Simulation summary

crystal & symmetry & system & functional & remark & result \\
\hline
NbCoAl$_5$ & P4/mmm & neutral vacancy on the Al sublattice (V$_\text{Al}$) (12-fold site), vs. pure elements, 28 atoms/cell & hybrid DFT (HSE06) & doubtful: it includes the strain energy of another functional's geometry & ΔE$_f$ 0.9 eV \\
Y2C3N6 & C2/m & Mn substituting for Y, 1 in 6 & hybrid DFT (HSE06) & doubtful: it includes the strain energy of another functional's geometry & ΔE$_{sub}$ 6.1 eV \\
YIn$_3$Te$_4$ & R$\bar{3}$m & neutral native In interstitial (In$_\text{i}$), 32-atom supercell & hybrid DFT (HSE06) & - & density of states N(E) averaged over approximately E$_F$ ± 0.4 eV 0.264 states/eV per atom \\
ordered AlAs$_{0.6}$Sb$_{0.4}$ & Imm2 & (100) face, thickness t = 8.3 Å & HISS & - & computed E$_{gap}$ 1.9 eV \\
Lu2BiO2 & I4/mmm & - & MACE-MPA-0 (machine-learned potential) & - & isotropic shear modulus μ (Hill approximation) 31.82 GPa; aggregate Young's modulus Y (VRH) 83.83 GPa; elastic stiffness coefficient c$_{11}$ 113.5 GPa; elastic stiffness coefficient c$_{12}$ 62.91 GPa; elastic stiffness coefficient c$_{13}$ 45.02 GPa; elastic stiffness coefficient c$_{33}$ 158.4 GPa \\
Al$_2$B$_4$SbPAs$_4$ & Cm & - & PET-OMAD-S (machine-learned potential) & - & bulk modulus B$_0$ 100 GPa \\
HfTiZnN & Cmcm & - & r²SCAN+rVV10 & doubtful: it includes the strain energy of another functional's geometry & formation energy -1.2 eV/atom \\
Cu$_4$ZnAl & C2/m & (010) face, thickness t = 7.0 Å & DFT (LDA) & doubtful & density of states N(E) averaged over approximately E$_F$ ± 0.2 eV 0.355 states/eV per atom \\
CrGaSe$_3$ & P2$_1$/m & - & PBEsol+DMFT & - & largest long-lived d-shell local moment in the paramagnetic state 3.240 μB; maximum equal-time d-shell moment 3.440 μB \\
K$_2$NaAg$_3$C$_6$N$_6$ & P$\bar{3}$1m & neutral vacancy on the N sublattice (V$_\text{N}$), 36-atom supercell & DFT (r2SCAN) & doubtful: differences from other cells or methods may come from unequal k-meshes, smearings or other settings & largest atomic spin magnetic moment 1.672 μB \\
Sc$_5$Al$_3$ & C2/m & Zn on the Al site (Zn$_\text{Al}$) (next to 12 Sc), substituted fraction x = 1/12 & DFT (r2SCAN) & - & density of states N(E) averaged over approximately E$_F$ ± 0.4 eV 0.947 states/eV per atom \\
TiMoSi & P$\bar{6}$2m & (10$\bar{1}$0) face, thickness t = 11.9 Å & DFT-PBEsol & - & work function Φ 4.3 eV \\